Simulation summary

Mg3ZnCd2Cl6 (C2/m); PET-OMat-S (machine-learned potential) (remark: doubtful: the cell and its end members may not have kept one structure); alloy formation enthalpy from the R-3m parent compounds MgCdCl2 and MgZnCl2: -0.013 meV per atom